## tetragonal Pt<sub>4</sub>Cd<sub>3</sub>Al [I4/mmm, #139], constrained to the Pt<sub>4</sub>Zn<sub>3</sub>Al lattice
r2SCAN results
density of states within about 0.2 eV of the Fermi level: 0.202 states/eV per atom
shear modulus (Hill average): 101.4 GPa
Young's modulus (Hill average): 276.6 GPa
elastic constant C11: 438.2 GPa
elastic constant C12: 256.4 GPa
elastic constant C13: 307.7 GPa

## hexagonal Ag<sub>5</sub>Si [P-62m, #189]
WC results
density of states within about 0.2 eV of the Fermi level: 0.348 states/eV per atom

## hexagonal chromium heminitride
r²SCAN-L results
density of states within about 0.2 eV of the Fermi level: 1.107 states/eV per atom

## CaRh3Sn2 [P6/mmm], on the lattice of CaRh3Ge2
r²SCAN+SOC results
remark: doubtful
density of states within about 0.2 eV of the Fermi level: 0.243 states/eV per atom

## Heusler VCo<sub>2</sub>Sn
PBEsol results
density of states within about 0.2 eV of the Fermi level: 1.228 states/eV per atom
mean Fermi velocity: 1.466 10⁵ m/s
spin polarisation near the Fermi level: 43.68 %
largest spin moment on one atom: 1.067 μB

## orthorhombic YGe<sub>3</sub> [Cmcm, #63], at p = 8 GPa
r²SCAN+D3(BJ)-ATM results
density of states within about 0.2 eV of the Fermi level: 0.266 states/eV per atom

## HfAg [P4/nmm]
vdW-DF2 results
density of states within about 0.2 eV of the Fermi level: 0.582 states/eV per atom
mean Fermi velocity: 4.724 10⁵ m/s
shear modulus (Hill average): 39.17 GPa
Young's modulus (Hill average): 103.5 GPa
elastic constant C11: 136.0 GPa
elastic constant C12: 79.55 GPa

## 1T-moly disulfide, at p = 2 GPa
r²SCAN+rVV10+SOC results
density of states within about 0.2 eV of the Fermi level: 0.412 states/eV per atom

## rhombohedral ZrNb<sub>2</sub>SiC<sub>4</sub> [R3m, #160]
LAK results
density of states within about 0.2 eV of the Fermi level: 0.185 states/eV per atom

## Cd4Co [Ibam]
PBEsol results
remark: doubtful
density of states within about 0.2 eV of the Fermi level: 0.541 states/eV per atom
largest spin moment on one atom: 1.200 μB

## Ti2ZrSe5Te [P3m1], -1.5% biaxial strain in the (0001) plane
r2SCAN results
density of states within about 0.2 eV of the Fermi level: 0.221 states/eV per atom

## SmNiSi [I41md]
r2SCAN results
density of states within about 0.2 eV of the Fermi level: 1.455 states/eV per atom
spin polarisation near the Fermi level: 58.32 %
largest spin moment on one atom: 5.412 μB

## CdAuSb [P63mc]
r2SCAN results
density of states within about 0.2 eV of the Fermi level: 0.326 states/eV per atom

## Mg2Ti4CN [P-3m1], -3% uniaxial strain along [0001], other dimensions held
WC results
density of states within about 0.2 eV of the Fermi level: 0.705 states/eV per atom

## orthorhombic Pt<sub>5</sub>IrGe<sub>3</sub> [Amm2, #38]
LDA results
density of states within about 0.2 eV of the Fermi level: 0.460 states/eV per atom

## tetragonal Mn<sub>2</sub>FeCoC<sub>4</sub> [I-4, #82]
HSE06 results
density of states within about 0.2 eV of the Fermi level: 0.247 states/eV per atom
spin polarisation near the Fermi level: 20.01 %
largest spin moment on one atom: 2.880 μB

## tetragonal Nb<sub>3</sub>Ga<sub>2</sub> [P4/mbm, #127], constrained to the Hf<sub>3</sub>Ga<sub>2</sub> lattice
LDA results
density of states within about 0.2 eV of the Fermi level: 0.458 states/eV per atom

## CaRuPb2O6 [R-3], +4.5% uniaxial strain along [1-100]
r²SCAN+rVV10 results
density of states within about 0.2 eV of the Fermi level: 0.209 states/eV per atom
spin polarisation near the Fermi level: 98.29 %
largest spin moment on one atom: 1.317 μB

## AcAgSO6 [P312]
r2SCAN results
density of states within about 0.2 eV of the Fermi level: 0.876 states/eV per atom

## HfWZr2Si4 [Pmm2], on the lattice of HfWTi2Si4
optB88-vdW results
density of states within about 0.2 eV of the Fermi level: 0.518 states/eV per atom

## orthorhombic ordered CaAl<sub>1.5</sub>Ga<sub>2.5</sub> [Amm2, #38], (010) biaxial strain, ε<sub>∥</sub> = +3%, ε<sub>⊥</sub> = 0
optPBE-vdW results
density of states within about 0.2 eV of the Fermi level: 0.253 states/eV per atom
energy relative to the unstrained cell: 13.23 meV/atom
mean in-plane stress, positive in tension: 3.258 GPa

## tetragonal Sr<sub>2</sub>Pd<sub>3</sub>ZnGe<sub>4</sub> [P-4m2, #115]
BEEF-vdW results
density of states within about 0.2 eV of the Fermi level: 0.452 states/eV per atom

## orthorhombic Ca<sub>2</sub>LaPt<sub>2</sub>PdCd<sub>3</sub> [Amm2, #38]
LDA results
density of states within about 0.2 eV of the Fermi level: 0.489 states/eV per atom

## tetragonal Ni<sub>2</sub>AuIn [P4/mmm, #123], +1.5% isotropic strain within the (100) plane
HSE06 results
density of states within about 0.2 eV of the Fermi level: 0.174 states/eV per atom
mean Fermi velocity: 6.727 10⁵ m/s